Calculated properties

Calculations on the loss of one F atom from adsorbed SiHF to the Pt(111) surface, leaving SiH* and F* with rev-vdW-DF2 (remark: the saddle has no imaginary mode on a rigid slab) yield a TS F···Si distance (bond cleavage) of 4.51 angstrom, a net QTAIM charge on the adsorbate in the transition state of 0.87 e and a change in forward activation energy on including zero-point energy of -0.04 eV.